## AlAg2 (001) (space group C2/c), 6.9 Å film
HSE06 hybrid DFT results
calculated band gap Eg: 0.00 eV

## Bi2Si2O7 (space group C2/m), (110) surface, 5.6 Å film
HSE06 hybrid DFT results
calculated band gap Eg: 3.91 eV

## Ir8Fe (110) (space group I4/mmm), 11.4 Å film
HSE06 hybrid DFT results
calculated band gap Eg: 0.00 eV

## SnHgCa, (10-10)-oriented film, about 8 Å thick, with Au for the outermost Hg
HISS+SOC results
calculated band gap Eg: 0.00 eV